Formula  Symmetry  Functional  Result
Cs1 O4 Rb2 Tc1  I-4, #82  PBEsol  C33 23.08 GPa; C44 10.89 GPa; Poisson's ratio (Hill) 0.344; speed of sound (longitudinal, polycrystalline) 3.022 km/s; isotropic aggregate V_S 1.476 km/s; Debye temperature from elastic constants 176.2 K
Hf3 In2 Ru1  P4/mmm, #123  PBEsol  C33 171.3 GPa; C44 34.89 GPa; Drude plasma energy ħω_p averaged over directions 3.575 eV; intraband plasma frequency ω_p (E ∥ ab) 3.803 eV; c-axis Drude plasma frequency 3.066 eV; directionally averaged resistivity–mean free path product 14.93 10⁻¹⁶ Ω m²